Calculated properties

DFT (PBEsol) run on SrCaGe2N2 in P4mm, No. 99, 1 + 1 superlattice finished: aggregate shear-wave velocity VS = 3.064 km s⁻¹, Debye characteristic temperature from elastic data = 395.2 K
DFT (PBEsol) run on Cs2AuCuTeSe in Cm, No. 8, 1 + 1 superlattice finished: aggregate shear-wave velocity VS = 1.017 km s⁻¹, Debye characteristic temperature from elastic data = 99.84 K
DFT (PBEsol) run on Ni2MnFe in P4/mmm, No. 123, 1 + 1 superlattice (remark: not the ground state) finished: aggregate shear-wave velocity VS = 3.526 km s⁻¹, Debye characteristic temperature from elastic data = 530.4 K